the aqueous cleavage of the Zr-O bond of ZrF3-OSi(OH)3 (a cluster model of a silicate of Zr) by H3PO4 (3 further explicit waters, etchant at 1 mol/L, a path on which the metal first binds the new group) was studied in LC-ωPBE-D3(BJ)/SMD//B3LYP-D4 (remark: this method missed its lab check; includes the metal's uptake of water; the metal may hold too few waters; forms with a further bridge, which can be much lower, were left out), where its complexation free energy at 25 °C (reactant complex minus separated reactants) equals -62.6 kJ/mol, its Gibbs free energy of the first transition state (Zr-O bond formation) relative to the separated reactants at 25 °C equals -34.4 kJ/mol, its Gibbs energy change at 25 °C from the separated reactants to the first intermediate (bond uncleaved, metal bearing a new group other than water) equals -84.5 kJ/mol, its free energy of the hydrogen-transfer transition state TS2 with respect to the isolated reactants at 25 °C equals -75.2 kJ/mol, its Gibbs free energy change at 25 °C from the separated reactants to the second intermediate, with the bond intact and a new non-water ligand on the metal center equals -74.5 kJ/mol and its ΔG(TS3, Zr–O cleavage) vs. separated reactants at 25 °C equals -53.5 kJ/mol. Within ωB97M-V/SMD//B3LYP-D4, HF-mediated scission of the B–N bond in B(NH₂)(OH)–NHB(NH₂)₂ in water (boron nitride cluster model) (3 further explicit waters, etchant at 1 mol/L, associative path) (remark: this method missed its lab check) is found to have a complexation free energy at 25 °C (reactant complex minus separated reactants) of 11.1 kJ/mol, a Gibbs free energy of the first transition state (B-F bond formation) relative to the separated reactants at 25 °C of 34.8 kJ/mol, a Gibbs free energy of the first intermediate (adduct) relative to the separated reactants at 25 °C of -15.6 kJ/mol, a Gibbs energy ΔG of the 2nd intermediate (addition complex) relative to the infinitely separated reactants at 25 °C of 13.7 kJ/mol, a Gibbs free energy of the third intermediate (adduct) relative to the separated reactants at 25 °C of 1.1 kJ/mol and a ΔG_TS4 relative to the sum of the isolated reactants (B-N scission, T = 25 °C) of 23.0 kJ/mol. Within r2SCAN-D4/SMD//B3LYP-D4, the aqueous cleavage of the Si-C bond of SiF3-CH3 (a cluster model of a low-k organosilicate) by F⁻ (6 further explicit waters, etchant at 1 mol/L, associative path) (remark: this method missed its lab check) is found to have a complexation free energy at 25 °C (reactant complex minus separated reactants) of 16.9 kJ/mol, a Gibbs free energy of the first intermediate (adduct) relative to the separated reactants at 25 °C of -6.3 kJ/mol, a Gibbs energy ΔG of the 2nd intermediate (addition complex) relative to the infinitely separated reactants at 25 °C of 8.8 kJ/mol, a third-transition-state Gibbs energy measured from the separated reactants, for breaking of the Si-C bond and transfer of H, 25 °C of 101.7 kJ/mol and a relative free energy of the product complex (PC) at 25 °C, with the sum of the isolated reactants set to zero of -107.4 kJ/mol. Within LC-ωPBE-D3(BJ)/SMD//B3LYP-D4, the combined attack of HF and H₃O⁺ in water that cleaves the Sn–N bond of the oxidized tin nitride surface model Sn(OH)₃-NHSn(OH)₃ (3 further explicit waters, etchant at 1 mol/L, its parts already together, a path on which the metal first binds the new group) (remark: this method missed its lab check; includes the metal's uptake of water; the metal may hold too few waters; forms with a further bridge, which can be much lower, were left out) is found to have a complexation free energy at 25 °C (reactant complex minus separated reactants) of -133.6 kJ/mol, a ΔG_TS2 (Sn-N breaking + H transfer, T = 25 °C, relative to the free reactants) of -78.0 kJ/mol and a relative free energy of the product complex (PC) at 25 °C, with the sum of the isolated reactants set to zero of -194.5 kJ/mol. OH⁻-mediated Al–O bond scission in the Al₂O₃ model cluster AlCl₂(H₂O)-OAl(OH)₂(H₂O) in water (3 further explicit waters, etchant at 1 mol/L, hydrolysis) was studied in ωB97M-V/SMD//B3LYP-D4 (remark: this method missed its lab check; includes the metal's uptake of water; the metal may hold too few waters; forms with a further bridge, which can be much lower, were left out), where its complexation free energy at 25 °C (reactant complex minus separated reactants) equals -77.5 kJ/mol, its Gibbs free energy of activation for Al–O bond cleavage at 25 °C relative to the separated reactants equals -47.6 kJ/mol and its relative free energy of the product complex (PC) at 25 °C, with the sum of the isolated reactants set to zero equals -71.9 kJ/mol. Within LC-ωPBE-D3(BJ)/SMD//B3LYP-D4, aqueous scission of the Si-Si bond in SiF₂-Si by F⁻ together with NH₄⁺ on the edge of a 10-atom silicon cage terminated with H, a cluster model of Si (100) (3 further explicit waters, etchant at 1 mol/L, its parts already together, associative path) (remark: this method missed its lab check) is found to have a complexation free energy at 25 °C (reactant complex minus separated reactants) of 16.0 kJ/mol, a Gibbs free energy of the first transition state (Si-F bond formation) relative to the separated reactants at 25 °C of 20.5 kJ/mol, a Gibbs free energy of the first intermediate (adduct) relative to the separated reactants at 25 °C of -6.2 kJ/mol, a ΔG(IM2) relative to isolated reactants (bond cleaved, new group on central atom, T = 25 °C) of 65.8 kJ/mol, a relative free energy ΔG of the bond-cleaved intermediate Int3 bearing a new group on the centre at 25 °C (separated reactants taken as zero) of 51.2 kJ/mol and a ΔG(TS4) vs. separated reactants (H transfer, 25 °C) of 52.8 kJ/mol. Within ωB97M-V/SMD//B3LYP-D4, bond-breaking attack by aqueous HF, with H₃O⁺ present, on the Hf–O bond of the Hf-silicate model cluster Hf(OSiH₃)₂(OH)–OSiH₃ (3 further explicit waters, etchant at 1 mol/L, its parts already together, a path on which the metal first binds the new group) (remark: this method missed its lab check; includes the metal's uptake of water; the metal may hold too few waters; forms with a further bridge, which can be much lower, were left out) is found to have a complexation free energy at 25 °C (reactant complex minus separated reactants) of -73.7 kJ/mol, a Gibbs free energy difference ΔG at 25 °C of transition state 1 (Hf-F formation accompanied by H transfer) with respect to the sum of the isolated reactants of -45.4 kJ/mol, a Gibbs energy change at 25 °C from the separated reactants to the first intermediate (bond uncleaved, metal bearing a new group other than water) of -86.0 kJ/mol, a Gibbs free energy change at 25 °C from the separated reactants to the second intermediate, with the bond intact and a new non-water ligand on the metal center of -96.9 kJ/mol, a ΔG(TS3, Hf–O cleavage) vs. separated reactants at 25 °C of -74.5 kJ/mol and a relative free energy of the product complex (PC) at 25 °C, with the sum of the isolated reactants set to zero of -97.2 kJ/mol. the aqueous cleavage of the Si-O bond of Si(CH2CH2CF3)(OH)2-OSiH3 (a cluster model of a low-k film or a silane's monolayer) by HF with H3O⁺ (3 further explicit waters, etchant at 1 mol/L, its parts already together, associative path) was studied in ωB97M-V/C-PCM//B3LYP-D4 (remark: this method missed its lab check), where its complexation free energy at 25 °C (reactant complex minus separated reactants) equals 22.2 kJ/mol, its first transition-state Gibbs energy referenced to infinitely separated reactants (silicon–fluorine bond formation and 3 hydrogen transfers, 25 °C) equals 79.1 kJ/mol, its Gibbs free energy of the first intermediate (adduct) relative to the separated reactants at 25 °C equals 34.1 kJ/mol, its free energy of the hydrogen-transfer transition state TS2 with respect to the isolated reactants at 25 °C equals 60.1 kJ/mol, its Gibbs energy ΔG of the 2nd intermediate (addition complex) relative to the infinitely separated reactants at 25 °C equals 44.6 kJ/mol and its Gibbs free energy of the third intermediate (adduct) relative to the separated reactants at 25 °C equals 46.3 kJ/mol.